With MACE-MPA-0+D3(BJ) (machine-learned potential), we obtain for Rh substituting for Pt in PtAs2 (Pa-3) (1 in 8) a substitution energy of 0.25 eV.
With HSE03, we obtain for a two-dimensional (2D) nanosheet of ordered InSe0.5S0.5 (remark: doubtful) an electron affinity of 4.16 eV.
Calculations on Al2B2PN3 (Pm) with SCAN yield a calculated band gap of 0.00 eV.
Calculations on a (110) surface slab of Ir1 Ru1 Si2 (about 15 Å thick, with Co for the outermost Ru) with rev-vdW-DF2 yield a work function of 5.08 eV.